Computed values

Calculations on Al-doped polar orthorhombic HfO₂ (Pca2₁) with Al on 6.25% of cation sites and charge-compensating vacancies on 1.56% of O sites (single-domain (001) epitaxial film at +1% in-plane biaxial strain, single Hf₃₀Al₂O₆₃ SQS, 1 ∥ long axis, 3 ∥ polarization defined relative to the fluorite phase) with r2SCAN+rVV10 yield a piezoelectric tensor component e33 at fixed internal coordinates of 0.52 C/m2, a piezoelectric tensor component e33, internal-displacement contribution of -2.01 C/m2 and a clamped-ion elastic constant C33 of 449 GPa.

With optB88-vdW//rev-vdW-DF2, we obtain for the surface ring cyclo[CH₂CH₂CH₂CHCH] on Si-terminated PtSi(011) (in the setting with b < a < c) (remark: the same calculation in rev-vdW-DF2 missed its lab check on binding energies) a free energy of adsorption with harmonic vibrational contributions at 200 °C and 10 Pa of -0.45 eV, a free energy of adsorption with harmonic vibrational contributions at 300 °C and 10 Pa of -0.16 eV and a free energy of adsorption with harmonic vibrational contributions at 400 °C and 10 Pa of 0.12 eV.

With r2SCAN+rVV10, we obtain for tetragonal (P42/nmc) ZrO2 with Ta on 12.5% of the cation sites and compensating vacancies on 3.12% of the cation sites (stress-free, one quasi-random Zr27Ta4O64 cell) (remark: not checked against measurements; the tetragonal cell is distorted, and is tetragonal only on average) an ε∞ (mean) of 5.12.

With LAK on r2SCAN geometries, we obtain for a Ga atom (bonded to 4 O; 3.03 Å from the defect) at interstitial H (charge -1; as H on metal; nearest metals Ga at 1.5 Å, Ga at 3.0 Å, Ga at 3.1 Å, Ga at 3.1 Å and Ga at 3.2 Å) in amorphous-phase Ga₂O₃ (remark: such values missed their lab check; a learned potential made the glass; usually not the lowest form at this charge) a ⁷¹Ga quadrupolar coupling constant C_Q of -25.9 MHz.

Calculations on rutile TiO2 with 1 La for Ti and 1 V for Ti in 8 formula units (lowest arrangement found, stress-free, space group P1, the ideal rutile cell's axes a ≤ b) with GGA-PBEsol (remark: the same calculation in PBEsol on the r2SCAN+rVV10 structure missed its lab check; the rutile cell is partly reconstructed) yield an ε∞ along a of 5.53, an ε∞ along b of 5.49 and a c-axis electronic dielectric constant of 6.26.

Calculations on O-site F in amorphous Ga-Zn mixed oxide ([Ga]:[Zn] = 5:1) (charge -1, as a fluoride ion, with two electrons trapped near it, with F bonded to Ga at 1.99 Å, Zn at 2.21 Å) with r2SCAN meta-GGA (remark: a learned potential made the glass; the ion has left its site, so it's more like an interstitial near a neutral vacancy) yield a highest harmonic frequency from a partial Hessian of the defect atoms only of 349 cm-1 and a net charge on that F (Bader partitioning) of -0.82 e.

Calculations on off-center O on Co's site in CoSi (P213) with r2SCAN meta-GGA (remark: not checked against measurements; it's magnetic in only some functionals) yield a defect formation energy relative to the lowest-energy O site at the Co-rich limit where a native defect becomes spontaneous of 0.80 eV, a defect formation energy relative to the lowest-energy O site at the Si-rich limit where a native defect becomes spontaneous of 0.00 eV and a formation energy relative to the most stable O site, at the midpoint of the chemical potential range of 0.00 eV.

With detailed balance with unit sticking on RPBE//rev-vdW-DF2, we obtain for the adsorbed CH₃CHCH₂ species on the N-terminated (101̄1) facet of ε-phase TaN (remark: the same calculation in rev-vdW-DF2 missed its lab check on binding energies) a log₁₀ of the desorption rate coefficient in s⁻¹ at 200 °C of 8.3, a log₁₀ of the desorption rate coefficient in s⁻¹ at 300 °C of 10.0 and a log₁₀ of the desorption rate coefficient in s⁻¹ at 400 °C of 11.2.